Formula; Case; Method; Remark; Initial-state O 1s binding-energy shift (relative to its element's mean in the defect-free film) [eV]; Initial-state O 1s binding-energy shift (relative to the same atom without the defect) [eV]
a-InZnO (In:Zn = 5:1); "O atom (bonded to 2 In and 2 Zn; 2.61 Å from the defect) at an O vacancy (charge +2; the missing O was bonded to 2 In and 1 Zn; nearest metals Zn at 2.3 Å, In at 2.3 Å, In at 2.5 Å, Zn at 3.0 Å and Zn at 3.1 Å)"; DFT-r2SCAN; "not checked against measurements; a learned potential made the glass; without the cell's charged background, about 0.2 eV higher per unit of positive charge; with the core hole its sign may differ"; -0.07; 0.40
a-InGaO (In:Ga = 1:5); "O atom (bonded to 3 Ga; 3.74 Å from the defect) at interstitial H (charge +1; as a hydroxyl; nearest metals Ga at 2.4 Å, Ga at 2.5 Å, In at 2.5 Å, Ga at 2.7 Å and Ga at 3.3 Å)"; DFT-r2SCAN; "not checked against measurements; a learned potential made the glass; without the cell's charged background, about 0.2 eV higher per unit of positive charge; with the core hole its sign may differ"; 0.36; 0.33
amorphous-phase Ga2O3; "O atom (bonded to 3 Ga; 2.45 Å from the defect) (the higher in shift of 2 such) at an O vacancy holding two H (charge 0; as two H on metals; the missing O was bonded to 3 Ga; nearest metals Ga at 1.9 Å, Ga at 2.2 Å, Ga at 2.6 Å, Ga at 2.7 Å and Ga at 2.9 Å)"; DFT-r2SCAN; "not checked against measurements; a learned potential made the glass; with the core hole its sign may differ"; 0.60; 0.00
amorphous In-Ga oxide (In:Ga = 1:2); "O atom (bonded to 1 In and 2 Ga; 3.21 Å from the defect) at an O vacancy (charge +2; the missing O was bonded to 2 Ga; nearest metals Ga at 2.2 Å, Ga at 2.7 Å, Ga at 2.9 Å, In at 3.4 Å and In at 3.5 Å)"; DFT-r2SCAN; "not checked against measurements; a learned potential made the glass; without the cell's charged background, about 0.2 eV higher per unit of positive charge; with the core hole its sign may differ"; 0.33; -0.14
In-Ga-Zn oxide (amorphous, 2:1:2 metal atomic ratio); "O atom (bonded to 2 In and 1 Zn; 2.77 Å from the defect) at interstitial H (charge -1; as H on metal; nearest metals Zn at 1.6 Å, Ga at 1.8 Å, In at 2.8 Å, In at 3.1 Å and In at 3.3 Å)"; DFT-r2SCAN; "not checked against measurements; a learned potential made the glass; usually not the lowest form at this charge; without the cell's charged background, about 0.2 eV higher per unit of positive charge; with the core hole its sign may differ"; -0.38; -0.09
a-InZnO (In:Zn = 1:1); "O atom (bonded to 3 In and 1 Zn; 3.36 Å from the defect) at an O vacancy (charge 0; the missing O was bonded to 3 In; nearest metals In at 2.0 Å, In at 2.3 Å, In at 2.6 Å, Zn at 3.2 Å and Zn at 3.3 Å)"; DFT-r2SCAN; "not checked against measurements; a learned potential made the glass; it may ionize in a larger cell; with the core hole its sign may differ"; 0.15; 0.05
In-Ga-Zn oxide (amorphous, 3:2:1 metal atomic ratio); "O atom (bonded to 3 In and 1 Ga; 2.78 Å from the defect) at interstitial H (charge -1; as H on metal; nearest metals In at 1.9 Å, In at 2.2 Å, In at 2.7 Å, In at 2.8 Å and Ga at 2.9 Å)"; DFT-r2SCAN; "not checked against measurements; a learned potential made the glass; usually not the lowest form at this charge; without the cell's charged background, about 0.2 eV higher per unit of positive charge; with the core hole its sign may differ"; 0.17; -0.18
In-Ga-Zn oxide (amorphous, 2:3:1 metal atomic ratio); "O atom (bonded to 2 In, 1 Ga and 1 Zn; to 1 In, 2 Ga and 1 Zn without the defect; 1.94 Å from the defect) at an O vacancy (charge +2; the missing O was bonded to 2 In and 1 Ga; nearest metals In at 1.7 Å, Ga at 2.1 Å, In at 2.5 Å, Ga at 2.8 Å and Zn at 3.0 Å)"; DFT-r2SCAN; "not checked against measurements; a learned potential made the glass; includes a lasting rearrangement of the glass; without the cell's charged background, about 0.2 eV higher per unit of positive charge; with the core hole its sign may differ"; 1.28; 0.23
a-GaZnO (Ga:Zn = 1:5); "O atom (bonded to 4 Zn; 3.81 Å from the defect) at interstitial H (charge -1; as a hydroxyl; nearest metals Ga at 2.4 Å, Zn at 2.4 Å, Zn at 2.8 Å, Zn at 3.0 Å and Zn at 3.1 Å)"; DFT-r2SCAN; "not checked against measurements; a learned potential made the glass; metals trap two of the electrons, and in HSE06 such forms are almost never as stable as charge +1; includes a lasting rearrangement of the glass; without the cell's charged background, about 0.2 eV higher per unit of positive charge; with the core hole its sign may differ"; -0.18; -0.14
amorphous In-Ga-Zn oxide (In:Ga:Zn = 3:1:2); "O atom (bonded to 1 Ga and 2 Zn; 3.00 Å from the defect) at an O vacancy with one H 4.0 Å away (charge -1; as H on metal; the missing O was bonded to 2 In and 2 Zn; the metals nearest to the vacant site are In at 1.3 Å, In at 1.7 Å, In at 2.8 Å, Zn at 3.8 Å and Ga at 3.8 Å)"; DFT-r2SCAN; "not checked against measurements; a learned potential made the glass; metals trap two of the electrons, and in HSE06 such forms are almost never as stable as charge +1; without the cell's charged background, about 0.2 eV higher per unit of positive charge; with the core hole its sign may differ"; -0.06; -0.40
amorphous-phase InGaZnO4; "O atom (bonded to 1 In, 1 Ga and 2 Zn; 2.96 Å from the defect) at an O vacancy holding one H (charge -1; as H on metal; the missing O was bonded to 1 In and 2 Ga; nearest metals Ga at 1.7 Å, Ga at 1.8 Å, In at 2.4 Å, Zn at 2.8 Å and Zn at 3.2 Å)"; DFT-r2SCAN; "not checked against measurements; a learned potential made the glass; metals trap two of the electrons, and in HSE06 such forms are almost never as stable as charge +1; without the cell's charged background, about 0.2 eV higher per unit of positive charge; with the core hole its sign may differ"; 0.21; -0.17
a-GaZnO (Ga:Zn = 2:1); "O atom (bonded to 2 Ga and 1 Zn; 2.35 Å from the defect) at an O vacancy holding two H (charge +2; as one H on metal and a hydroxyl; the missing O was bonded to 2 Ga and 1 Zn; nearest metals Zn at 1.7 Å, Ga at 1.8 Å, Ga at 3.1 Å, Ga at 3.3 Å and Ga at 3.3 Å)"; DFT-r2SCAN; "not checked against measurements; a learned potential made the glass; includes a lasting rearrangement of the glass; without the cell's charged background, about 0.2 eV higher per unit of positive charge; with the core hole its sign may differ"; 0.17; 0.13
a-GaZnO (Ga:Zn = 5:1); "O atom (bonded to 3 Ga; 3.15 Å from the defect) at interstitial H (charge +1; as a hydroxyl; nearest metals Ga at 2.4 Å, Ga at 2.4 Å, Ga at 2.8 Å, Ga at 3.0 Å and Ga at 3.1 Å)"; DFT-r2SCAN; "not checked against measurements; a learned potential made the glass; without the cell's charged background, about 0.2 eV higher per unit of positive charge; with the core hole its sign may differ"; -0.01; 0.03
a-InZnO (In:Zn = 1:5); "O atom (bonded to 4 Zn; 3.17 Å from the defect) at an O vacancy holding two H (charge +2; as one H on metal and a hydroxyl; the missing O was bonded to 4 Zn; nearest metals Zn at 1.9 Å, Zn at 2.0 Å, Zn at 2.2 Å, Zn at 2.4 Å and Zn at 2.7 Å)"; DFT-r2SCAN; "not checked against measurements; a learned potential made the glass; without the cell's charged background, about 0.2 eV higher per unit of positive charge; with the core hole its sign may differ"; 0.11; 0.04
a-GaZnO (Ga:Zn = 1:2); "O atom (bonded to 2 Ga and 1 Zn; 2.74 Å from the defect) at an O vacancy (charge 0; the missing O was bonded to 3 Ga and 1 Zn; nearest metals Ga at 1.6 Å, Ga at 1.7 Å, Ga at 2.1 Å, Zn at 2.4 Å and Ga at 3.1 Å)"; DFT-r2SCAN; "not checked against measurements; a learned potential made the glass; with the core hole its sign may differ"; 0.32; 0.02
amorphous In-Ga oxide (In:Ga = 3:1); "O atom (bonded to 3 In and 1 Ga; to 2 In and 1 Ga without the defect; 3.86 Å from the defect) at interstitial H (charge -1; as a hydroxyl; nearest metals In at 2.6 Å, In at 2.6 Å, In at 2.7 Å, In at 2.7 Å and In at 3.1 Å)"; DFT-r2SCAN; "not checked against measurements; a learned potential made the glass; metals trap two of the electrons, and in HSE06 such forms are almost never as stable as charge +1; includes a lasting rearrangement of the glass; without the cell's charged background, about 0.2 eV higher per unit of positive charge; with the core hole its sign may differ"; 0.37; -0.03
amorphous In-Ga-Zn oxide (In:Ga:Zn = 5:1:3); "O atom (bonded to 1 Ga and 3 Zn; 2.64 Å from the defect) at an O vacancy holding one H (charge +1; as H on metal; the missing O was bonded to 2 In and 2 Zn; nearest metals Zn at 1.9 Å, Zn at 2.0 Å, In at 2.2 Å, In at 2.4 Å and Ga at 3.3 Å)"; DFT-r2SCAN; "not checked against measurements; a learned potential made the glass; without the cell's charged background, about 0.2 eV higher per unit of positive charge; with the core hole its sign may differ"; 0.37; -0.26
a-InZnO (In:Zn = 1:3); "O atom (bonded to 4 Zn; 2.77 Å from the defect) at an O vacancy holding one H (charge -1; as H on metal; the missing O was bonded to 1 In and 3 Zn; nearest metals Zn at 1.3 Å, In at 2.0 Å, Zn at 2.1 Å, Zn at 2.3 Å and Zn at 3.1 Å)"; DFT-r2SCAN; "not checked against measurements; a learned potential made the glass; it may ionize in a larger cell; metals trap two of the electrons, and in HSE06 such forms are almost never as stable as charge +1; without the cell's charged background, about 0.2 eV higher per unit of positive charge; with the core hole its sign may differ"; 0.04; 0.28
In-Ga-Zn oxide (amorphous, 3:1:1 metal atomic ratio); "O atom (bonded to 3 In and 1 Ga; to 2 In and 1 Ga without the defect; 3.06 Å from the defect) at an O vacancy (charge 0; the missing O was bonded to 2 In, 1 Ga and 1 Zn; nearest metals Ga at 1.4 Å, In at 2.0 Å, In at 2.2 Å, Zn at 2.6 Å and Ga at 3.2 Å)"; DFT-r2SCAN; "not checked against measurements; a learned potential made the glass; it may ionize in a larger cell; with the core hole its sign may differ"; 0.23; -0.30
In-Ga-Zn oxide (amorphous, 2:1:1 metal atomic ratio); "O atom (bonded to 1 In and 2 Ga; 2.60 Å from the defect) at interstitial H (charge -1; as H on metal; nearest metals Ga at 1.6 Å, In at 2.6 Å, Ga at 2.7 Å, Zn at 2.7 Å and Ga at 2.8 Å)"; DFT-r2SCAN; "not checked against measurements; a learned potential made the glass; usually not the lowest form at this charge; without the cell's charged background, about 0.2 eV higher per unit of positive charge; with the core hole its sign may differ"; -0.33; -0.15
In-Ga-Zn oxide (amorphous, 1:1:2 metal atomic ratio); "O atom (bonded to 1 Ga and 2 Zn; 3.22 Å from the defect) at an O vacancy (charge +2; the missing O was bonded to 1 Ga and 3 Zn; nearest metals Zn at 2.2 Å, Zn at 2.3 Å, Zn at 2.3 Å, Ga at 2.7 Å and Zn at 3.2 Å)"; DFT-r2SCAN; "not checked against measurements; a learned potential made the glass; without the cell's charged background, about 0.2 eV higher per unit of positive charge; with the core hole its sign may differ"; 0.34; 0.41
a-InZnO (In:Zn = 2:1); "O atom (bonded to 3 In and 1 Zn; 3.62 Å from the defect) at an O vacancy holding one H (charge +1; as H on metal; the missing O was bonded to 1 In and 2 Zn; nearest metals Zn at 1.9 Å, In at 1.9 Å, Zn at 2.4 Å, In at 3.4 Å and In at 3.5 Å)"; DFT-r2SCAN; "not checked against measurements; a learned potential made the glass; without the cell's charged background, about 0.2 eV higher per unit of positive charge; with the core hole its sign may differ"; 0.37; -0.02
a-GaZnO (Ga:Zn = 1:1); "O atom (bonded to 1 Ga and 2 Zn; 3.98 Å from the defect) at an O vacancy (charge +2; the missing O was bonded to 2 Ga and 1 Zn; nearest metals Ga at 3.0 Å, Zn at 3.0 Å, Ga at 3.0 Å, Ga at 3.0 Å and Ga at 3.7 Å)"; DFT-r2SCAN; "not checked against measurements; a learned potential made the glass; includes a lasting rearrangement of the glass; without the cell's charged background, about 0.2 eV higher per unit of positive charge; with the core hole its sign may differ"; 0.03; 0.09
In-Ga-Zn oxide (amorphous, 1:2:1 metal atomic ratio); "O atom (bonded to 2 In and 2 Ga; 2.78 Å from the defect) at interstitial H (charge +1; as a hydroxyl; nearest metals Ga at 2.3 Å, Ga at 2.6 Å, In at 2.7 Å, Ga at 2.8 Å and In at 3.0 Å)"; DFT-r2SCAN; "not checked against measurements; a learned potential made the glass; without the cell's charged background, about 0.2 eV higher per unit of positive charge; with the core hole its sign may differ"; 0.56; 0.21
a-InGaO (In:Ga = 2:1); "O atom (bonded to 4 In; 3.52 Å from the defect) at interstitial H (charge +1; as a hydroxyl; nearest metals In at 2.5 Å, In at 2.7 Å, In at 2.7 Å, In at 2.8 Å and In at 2.9 Å)"; DFT-r2SCAN; "not checked against measurements; a learned potential made the glass; without the cell's charged background, about 0.2 eV higher per unit of positive charge; with the core hole its sign may differ"; -0.20; 0.09
In-Ga-Zn oxide (amorphous, 2:1:3 metal atomic ratio); "O atom (bonded to 1 In and 2 Zn; 3.73 Å from the defect) at interstitial H (charge -1; as a hydroxyl; nearest metals Zn at 2.4 Å, Zn at 2.5 Å, Ga at 2.5 Å, In at 2.8 Å and Ga at 3.0 Å)"; DFT-r2SCAN; "not checked against measurements; a learned potential made the glass; metals trap two of the electrons, and in HSE06 such forms are almost never as stable as charge +1; includes a lasting rearrangement of the glass; without the cell's charged background, about 0.2 eV higher per unit of positive charge; with the core hole its sign may differ"; -0.38; -0.10
amorphous In-Ga-Zn oxide (In:Ga:Zn = 4:1:1); "O atom (bonded to 1 In and 2 Zn; 2.51 Å from the defect) at interstitial H (charge -1; as H on metal; nearest metals Ga at 1.6 Å, Zn at 1.8 Å, In at 2.5 Å, Zn at 2.7 Å and Ga at 3.1 Å)"; DFT-r2SCAN; "not checked against measurements; a learned potential made the glass; usually not the lowest form at this charge; includes a lasting rearrangement of the glass; without the cell's charged background, about 0.2 eV higher per unit of positive charge; with the core hole its sign may differ"; -0.88; -0.14
amorphous-phase In2O3; "O atom (of a hydroxyl; neighbours In at 2.15 Å (which has 6 O), In at 2.25 Å (6 O), In at 2.27 Å (6 O); H at 0.992 Å; 0.99 Å from the defect) at interstitial H (charge +1; as a hydroxyl; nearest metals In at 2.6 Å, In at 2.6 Å, In at 2.6 Å, In at 2.7 Å and In at 2.8 Å)"; DFT-r2SCAN; "not checked against measurements; a learned potential made the glass; without the cell's charged background, about 0.2 eV higher per unit of positive charge; with the core hole its sign may differ"; 1.20; 1.63
In-Ga-Zn oxide (amorphous, 1:3:2 metal atomic ratio); "O atom (bonded to 1 In, 1 Ga and 1 Zn; 3.81 Å from the defect) at an O vacancy (charge 0; the missing O was bonded to 2 Ga and 1 Zn; nearest metals Ga at 1.5 Å, Ga at 1.5 Å, Zn at 2.0 Å, Ga at 2.9 Å and Zn at 3.5 Å)"; DFT-r2SCAN; "not checked against measurements; a learned potential made the glass; with the core hole its sign may differ"; -0.50; -0.04
amorphous In-Ga-Zn oxide (In:Ga:Zn = 10:1:1); "O atom (bonded to 2 In and 1 Ga; 2.70 Å from the defect) at interstitial H (charge -1; as a hydroxyl; nearest metals In at 2.5 Å, In at 2.6 Å, In at 2.7 Å, In at 2.7 Å and In at 3.0 Å)"; DFT-r2SCAN; "not checked against measurements; a learned potential made the glass; it may ionize in a larger cell; metals trap two of the electrons, and in HSE06 such forms are almost never as stable as charge +1; includes a lasting rearrangement of the glass; without the cell's charged background, about 0.2 eV higher per unit of positive charge; with the core hole its sign may differ"; -0.22; 0.46
amorphous In-Ga-Zn oxide (In:Ga:Zn = 5:1:6); "O atom (bonded to 3 In and 1 Zn; 3.99 Å from the defect) at interstitial H (charge -1; as H on metal; nearest metals In at 1.9 Å, In at 2.1 Å, Zn at 2.7 Å, Zn at 2.9 Å and In at 3.1 Å)"; DFT-r2SCAN; "not checked against measurements; a learned potential made the glass; usually not the lowest form at this charge; without the cell's charged background, about 0.2 eV higher per unit of positive charge; with the core hole its sign may differ"; -0.69; -0.03
In-Ga-Zn oxide (amorphous, 1:3:6 metal atomic ratio); "O atom (bonded to 2 Ga and 2 Zn; to 2 Ga and 1 Zn without the defect; 2.80 Å from the defect) at an O vacancy (charge 0; the missing O was bonded to 2 Ga and 1 Zn; nearest metals Ga at 1.0 Å, Ga at 2.0 Å, Zn at 2.4 Å, Zn at 3.1 Å and Zn at 3.6 Å)"; DFT-r2SCAN; "not checked against measurements; a learned potential made the glass; with the core hole its sign may differ"; 0.42; 0.54